{"formula": "reaction dmap* → CH3N(CH3)CH2C(CH3)O* + H* on Al/Ni-terminated NiAl(110) precovered with 2.4 dmap per nm²", "case": "1.64 nm² cell, dmap: 1-dimethylamino-2-propoxide", "xc": "harmonic transition-state theory on r2SCAN+rVV10//rev-vdW-DF2", "remark": "the same calculation in rev-vdW-DF2 missed its lab check on clean surfaces' barriers; the layer rearranges into a lower form than its reference; the layer has a lower arrangement that the search missed; the layer rearranges into a higher form than its reference, and a lower one may exist", "log10(k_rev/s⁻¹) at 300 °C, per site at unit coverages": 3.5}
{"formula": "amorphous indium-zinc oxide (5:1 In:Zn)", "case": "Zn atom (bonded to 5 O; to 4 O without the defect; 3.47 Å from the defect) at interstitial H (charge -1; as a hydroxyl; nearest metals In at 2.6 Å, In at 2.7 Å, In at 2.7 Å, In at 3.0 Å and In at 3.1 Å)", "xc": "LAK on r2SCAN geometries", "remark": "such values missed their lab check; a learned potential made the glass; it may ionize in a larger cell; metals trap two of the electrons, and in HSE06 such forms are almost never as stable as charge +1; includes a lasting rearrangement of the glass", "⁶⁷Zn quadrupole coupling constant (C_Q) [MHz]": 24.6}
{"formula": "V_O near the m-ZrO₂(001)/a-SiO₂ interface", "case": "m-ZrO₂, 1.8 Å from interface 2, 3×Zr coordination", "xc": "DFT-HSE06", "remark": "one site in one model", "net magnetic moment (spin only) in charge state +2 [μ_B]": 0.00, "shortest Zr···Zr separation across the vacancy, charge state +2 [Å]": 3.85}
{"formula": "near-interface O vacancy in GeO₂/Ge(001)", "case": "2.1 Å into the amorphous GeO2 from interface 1, total charge 0, reaction: Ge-Ge + HF → Ge-F + H-Ge", "xc": "HSE06 + transition-state theory with a kT/h prefactor", "remark": "one path at one site in one model; the reactants have a lower arrangement; not checked against measurements", "log10 of the ZPE-corrected forward rate constant in s⁻¹ at 125 °C": -12.6, "log10 of the ZPE-corrected forward rate constant in s⁻¹ at 400 °C": -1.9}
{"formula": "amorphous In-Ga-Zn-O (In:Ga:Zn = 4:2:3)", "case": "O atom (bonded to 2 In, 1 Ga and 1 Zn; 2.67 Å from the defect) at an O vacancy holding two H (charge 0; as two H on metals; the missing O was bonded to 1 In, 1 Ga and 2 Zn; nearest metals Ga at 1.6 Å, Zn at 1.9 Å, In at 2.5 Å, Zn at 2.7 Å and Zn at 3.4 Å)", "xc": "DFT-r2SCAN", "remark": "not checked against measurements; a learned potential made the glass; with the core hole its sign may differ", "initial-state O 1s core-level binding energy shift relative to the O average in the defect-free film [eV]": 0.09, "O 1s binding energy shift without final-state effects, relative to the same atom in the absence of the defect [eV]": -0.10}
{"formula": "4H-SiC", "sg": "P63mc", "case": "As on Si's site next to Cl on C's site, 4H polytype, charge -1, spin 1/2, on the hexagonal site of C and the hexagonal site of Si, about C1 symmetry, nucleus: C with 4 Si at 1.88 to 1.89 Å, 4.42 Å from the atom with the most spin", "xc": "r2SCAN on HSE06 geometries", "spin density integrated over the atom's Voronoi cell [electrons]": 0.014}
{"formula": "perovskite-type SrTiO₃/CaTiO₃ superlattice with (110) interfaces", "case": "3 and 1 cation planes in turn, stress-free, space group Pnc2, pseudocubic axes a ≤ b", "xc": "DFT (LDA)", "remark": "the same calculation in PBEsol on the r2SCAN+rVV10 structure missed its lab check", "a-axis high-frequency permittivity ε∞": 6.26, "ion-clamped dielectric constant along b": 6.26, "high-frequency relative permittivity parallel to the c axis": 6.06}
{"formula": "GaAs", "case": "Si_Ga-V_Ga associate, charge 0, spin 1, about C1 symmetry, nucleus: As with 3 Ga at 2.44 to 2.46 Å, 3.91 Å from the atom with the most spin", "xc": "PBEsol on HSE06 geometries", "remark": "the ground state is unsure", "⁷⁵As nuclear quadrupole coupling constant [MHz]": 24.9, "spin density integrated over the atom's Voronoi cell [electrons]": 0.321}
{"formula": "monoclinic HfO₂", "sg": "P2₁/c", "case": "Ca_Hf-Si_Hf associate, q = -2", "xc": "DFT-r2SCAN", "O Bader charge (one atom, 1.3 Å from the defect center) [e]": -1.49, "O Bader charge (one atom, 1.4 Å from the defect center) [e]": -1.49, "O Bader charge (one atom, 2.4 Å from the defect center) [e]": -1.49, "O Bader charge (one atom, 2.6 Å from the defect center) [e]": -1.34, "O Bader charge (one atom, 2.7 Å from the defect center) [e]": -1.29, "Bader charge on a single O atom at 3.0 Å from the defect centre, the lower of 2 distinct values there [e]": -1.51}
{"formula": "the gas-phase insertion Nb(CH3)3Cl2 + SiCl2 → Nb(SiCl2CH3)(CH3)2Cl2", "xc": "PBE0-D3(BJ)//ωB97X-D3(BJ)", "remark": "the same calculation in ωB97M-V missed its lab check on transition metals' reaction enthalpies", "ΔH of reaction at 298 K [kJ mol⁻¹]": -192.8}
{"formula": "amorphous gallium-zinc oxide (2:1 Ga:Zn)", "case": "Ga atom (bonded to 4 O at 1.83 to 1.87 Å), pristine, quenched model 7", "xc": "LAK on r2SCAN geometries", "remark": "such values missed their lab check; a learned potential made the glass", "⁷¹Ga quadrupolar coupling constant C_Q [MHz]": -13.0}
{"formula": "bare Rh(111)", "case": "C atom (in C4H10NSi; bonded to 2 H, N and C; one of 2 alike) of reacted SiH3(NEt2) (split into C4H10NSi (on Rh) and 3 × H (on Rh)), coverage 1.01 per nm²", "xc": "PBEsol ΔSCF on r2SCAN+rVV10 geometries", "remark": "its lab check passed, but had no case like this; other products may be lower; the hole is probably overscreened in this small cell", "C 1s BE (vs. EF, one-point calibration to experiment) [eV]": 285.60}
{"formula": "Al", "sg": "Fm-3m", "case": "adsorbed atomic H on the (111) surface, unreconstructed, with the B step (close-packed, with a triangular microfacet), on the vicinal (332) surface with terraces 13.1 Å wide, one H per 8.5 Å of step, with H in the terrace's middle, in an hcp hollow, bonded to 3 Al of the terrace", "xc": "r2SCAN+rVV10 on rescaled PBEsol geometries", "remark": "not checked against measurements", "E − E(most stable terrace site) [eV]": 0.19}
{"formula": "F diffusion along the coincidence interface of Mo(110) with Si-terminated 3C-SiC(111)", "case": "domain-matched at 6:5 surface unit cells, 19.5° twist, SiC carrying strains of 2.3% and 0.2%", "xc": "RPBE", "remark": "the same calculation in r2SCAN missed its lab check; an idealized interface", "interstitial F migration energy along [1̄11] [eV]": 1.33, "interstitial F migration energy along [11̄2] [eV]": 1.61}
{"formula": "chlorinated α-Al₂O₃(0001) (terminal Cl: 5.1 per nm², bridging OH: 5.1 per nm²)", "case": "reaction O-H* + ZrCp(NMe2)3 → O-Zr(C5H5)(NMe2)2* + HNMe2 (first ligand exchange), lateral cell area of 1.37 nm²", "xc": "ωB97M-V//r2SCAN+rVV10", "remark": "r2SCAN+rVV10 missed its lab check on barriers; a higher saddle may lie on the way; a lower path may exist; the saddle covers only a later part of the step", "transition-state energy relative to an intermediate [eV]": 4.45, "transition-state energy relative to the separated reactants [eV]": 1.52}
{"formula": "low-cristobalite SiO₂(101) (single-silanol coverage: 4.9 nm⁻²)", "case": "band of the antisymmetric deformation of CH3 bonded to N (8 modes per cell) at the reacting site after the step O-Mo(NMe2)3* → O-MoH(NMe2)2* + MeN=CH2 (earlier: Mo(NMe2)4 binds at O-H and loses NMe2 as HNMe2), A_cell = 1.6 nm²", "xc": "rev-vdW-DF2", "remark": "such values missed their lab check in r2SCAN+rVV10; the product may have lower forms", "harmonic freq. (intensity-weighted avg.) [cm⁻¹]": 1422}
{"formula": "argutite (GeO₂)", "case": "point defect Zn_Ge, charge +1, spin 3/2, about C2h symmetry, nucleus: Zn with 6 O at 1.95 to 2.06 Å, part of the defect, 2.06 Å from the atom with the most spin", "xc": "r2SCAN on HSE06 geometries", "quadrupole coupling constant of ⁶⁷Zn [MHz]": -12.9, "spin density integrated over the atom's Voronoi cell [electrons]": 0.177}
{"formula": "amorphous In-Ga-Zn oxide (In:Ga:Zn = 1:4:1)", "case": "Ga atom (bonded to 5 O; to 6 O without the defect; 2.35 Å from the defect) at an O vacancy holding one H (charge +1; as H on metal; the missing O was bonded to 3 Ga; nearest metals Ga at 1.7 Å, Ga at 1.9 Å, Ga at 2.4 Å, Ga at 3.6 Å and Ga at 3.8 Å)", "xc": "LAK on r2SCAN geometries", "remark": "such values missed their lab check; a learned potential made the glass", "⁷¹Ga quadrupolar coupling constant C_Q [MHz]": 14.3}
{"formula": "adsorbate-free Mo(110)", "case": "surface Mo atom (bonded to 10 Mo, and to F of the adsorbate; 0.2 Å above the adsorbate-free surface's top heavy atom; one of 3 alike) beside intact adsorbed TiF4, adsorbate coverage of 0.89 per nm²", "xc": "r2SCAN+rVV10", "minimum bond distance r_min(Mo–Mo) [Å]": 2.67, "longest Mo–Mo bond length [Å]": 3.21, "Mo(surface)-F(adsorbate) bond distance [Å]": 2.12}
{"formula": "amorphous Ga2O3", "case": "Ga atom (bonded to 5 O; to 4 O without the defect; 3.20 Å from the defect) at an O vacancy (charge +2; the missing O was bonded to 3 Ga; nearest metals Ga at 1.9 Å, Ga at 2.4 Å, Ga at 2.7 Å, Ga at 3.0 Å and Ga at 3.2 Å)", "xc": "DFT-r2SCAN", "remark": "such values missed their lab check; a learned potential made the glass", "⁷¹Ga quadrupolar coupling constant C_Q [MHz]": -16.0, "EFG asymmetry parameter η": 0.53}
{"formula": "surface reaction MoCl₄* + H* ⟶ MoCl₃* + HCl* over Si-terminated Mo₃Si(110) with 14.8 nm⁻² of preadsorbed H", "case": "lateral cell area: 1.35 nm²", "xc": "harmonic transition-state theory on r2SCAN+rVV10//rev-vdW-DF2", "remark": "the same calculation in rev-vdW-DF2 missed its lab check on clean surfaces' barriers; an adsorbed state may be short-lived; the layer rearranges into a higher form than its reference, and a lower one may exist; the barrier may be too low, as DFT didn't follow the whole path; only an estimate, as no saddle converged; may be too fast, as any rise to the separated fragments isn't counted", "log10 of the forward reaction rate per site in s⁻¹ at unit coverages and 200 °C": -17.6, "log10 of the forward reaction rate per site in s⁻¹ at unit coverages and 300 °C": -12.2, "log10 of the forward reaction rate per site in s⁻¹ at unit coverages and 400 °C": -8.4}
{"formula": "substrate-free Hf₀.₅Zr₀.₅O₂ film 6 cation layers thick, cut parallel to the (111) plane of the monoclinic P21/c crystal", "case": "Hf and Zr in alternate planes, bare, doped with 1 Si for Hf per 49 Å² cell, dopants in the outermost cation layer", "xc": "r2SCAN+rVV10", "remark": "not checked against measurements; includes a lasting rearrangement of the host", "mean change on doping in the bond vectors of cation layer 1, counted from the face near the dopants [Å]": 0.60, "mean change on doping in the bond vectors of cation layer 2, counted from the face near the dopants [Å]": 0.14, "mean change on doping in the bond vectors of cation layer 3, counted from the face near the dopants [Å]": 0.05, "mean change on doping in the bond vectors of cation layer 4, counted from the face near the dopants [Å]": 0.02, "mean change on doping in the bond vectors of cation layer 5, counted from the face near the dopants [Å]": 0.01, "mean change on doping in the bond vectors of cation layer 6, counted from the face near the dopants [Å]": 0.00}
{"formula": "amorphous indium-gallium oxide (2:1 In:Ga)", "case": "O atom (bonded to 1 In and 2 Ga; 3.20 Å from the defect) at an O vacancy holding one H (charge -1; as H on metal; the missing O was bonded to 1 In and 2 Ga; nearest metals In at 1.5 Å, Ga at 2.1 Å, Ga at 2.1 Å, In at 3.2 Å and Ga at 3.4 Å)", "xc": "LAK on r2SCAN geometries", "remark": "such values missed their lab check; a learned potential made the glass; the structure isn't a minimum in HSE06; it may ionize in a larger cell; metals trap two of the electrons, and in HSE06 such forms are almost never as stable as charge +1", "oxygen-17 quadrupolar coupling C_Q [MHz]": 5.02}
{"formula": "adsorbate-free Ta(110)", "case": "surface Ta atom (bonded to 2 H and 10 Ta, and to 2 C of the adsorbate; 0.2 Å above the adsorbate-free surface's top heavy atom) beside reacted MgCp2 (split into C10H8Mg (on Ta) and 2 × H (on Ta)), adsorbate coverage of 0.81 per nm²", "xc": "r2SCAN+rVV10", "remark": "other products may be lower", "d_min(Ta–H) [Å]": 1.99, "length of the longest tantalum–hydrogen bond [Å]": 2.00, "minimum bond distance r_min(Ta–Ta) [Å]": 2.85, "longest Ta–Ta bond length [Å]": 3.36, "Ta(surface)-C(adsorbate) bond distance [Å]": 2.52}
{"formula": "Pca2₁ ZrO₂ with 6.25% Sn on the cation sites", "case": "(001)-oriented film, ε = -2% (biaxial), one Zr₃₀Sn₂O₆₄ special quasirandom structure, monodomain, x1 along the long cell axis, x3 along P referenced to fluorite", "xc": "DFT-PBEsol", "remark": "not checked against measurements", "stress-form piezoelectric constant (e33) [C m⁻²]": -1.05, "stress-form piezoelectric constant (e31) [C m⁻²]": -1.10, "stress-form piezoelectric constant (e32) [C m⁻²]": -1.91, "stress-form piezoelectric constant (e15) [C m⁻²]": -0.11, "stress-form piezoelectric constant (e24) [C m⁻²]": 0.82}
{"formula": "amorphous SiBCN containing 8 atomic percent hydrogen (modeled as Si₂₈B₂₄N₅₄C₈H₁₀)", "case": "one Xe atom", "xc": "r2SCAN+rVV10", "remark": "not checked against measurements; the glass is a bond-switching model; in some cells counted from a lower form of the glass, or what the saddle joins is unconfirmed, or a structure isn't fully relaxed, or the barrier is only a lower bound for its path, or one of the path's saddles is unconfirmed, so the barrier may be too low", "diffusion energy barrier ΔE_diff (top of the easiest pathway through the glass, with the lowest-energy site as zero), median value for 5 cells [eV]": 3.61, "ZPE-corrected diffusion barrier (highest point on the lowest-barrier path through the glass, relative to the most stable site, median of 5 cells) [eV]": 3.62}
{"formula": "one Br atom on free-standing graphene with a divacancy rebuilt as three pentagons and three heptagons", "case": "atom at the site where it lands", "xc": "r2SCAN+rVV10", "remark": "within the noise", "harmonic wavenumber ν̃ of the 2nd highest guest mode (rigid membrane) [cm⁻¹]": 89, "harmonic vib. freq. of the guest (3rd highest, fixed host) [cm⁻¹]": 70}
{"formula": "amorphous indium-zinc oxide (2:1 In:Zn)", "case": "O atom (bonded to 3 In and 1 Zn at 2.07 to 2.37 Å), pristine, quenched model 8", "xc": "LAK on r2SCAN geometries", "remark": "such values missed their lab check; a learned potential made the glass", "oxygen-17 quadrupolar coupling C_Q [MHz]": -2.43}
{"formula": "Ni₃Sn₄", "sg": "C2/m", "xc": "r2SCAN with spin–orbit coupling", "remark": "not checked against measurements", "Fermi surface area (both spin channels included) [Å⁻²]": 21.4, "average Fermi velocity [×10⁵ m/s]": 6.83, "Fermi-level DOS per atom [states/(eV atom)]": 0.382}
{"formula": "monoclinic ZrO₂(1̄11) hydroxylated to 4.5 bridged OH groups/nm²", "case": "surface O atom (bonded to 3 Zr, and to Si of the adsorbate; 0.8 Å below the adsorbate-free surface's top heavy atom) beside intact adsorbed SiH3(NiPr2), adsorbate coverage of 0.75 per nm²", "xc": "r2SCAN+rVV10", "remark": "a bond of the surface opens", "d_min(O–Zr) [Å]": 2.21, "length of the longest oxygen–zirconium bond [Å]": 2.37, "O(surface)-Si(adsorbate) bond distance [Å]": 1.81}
{"formula": "SiH₂Cl₂(ads) → SiH₂Cl(ads) + Cl(ads) on tetragonal WSi₂(112) (Si termination, Cl precoverage 8.0 nm⁻²)", "case": "lateral cell area: 1.24 nm²", "xc": "rev-vdW-DF2", "remark": "this method missed its lab check on clean surfaces' barriers; the surface itself rearranges; the layer rearranges into a lower form than its reference; the layer has a lower arrangement that the search missed; the barrier may be too high, as the path starts above the reactants' lowest state; counts from the reactant's rearranged layer; the top may be too high, as its layer is in a higher form than the reactant's; may include a further rebuilding of the surface", "forward barrier Ea,fwd, referenced to the adsorbed reactant [eV]": 2.24}
{"formula": "clean GaN(101̄0)", "case": "ordered monolayer of the carboxylic acid C19H38O2 (R-COOH → RCOO* + H*, R = octadecyl, H* on a surface anion), coverage 3.04 molecules nm⁻², 1 per surface cell", "xc": "BEEF-vdW on rev-vdW-DF2 geometries", "remark": "this kind of calculation missed its lab check; such changes were mostly too negative", "work function change upon coating (vacuum level shift, no band bending) [eV]": -1.19}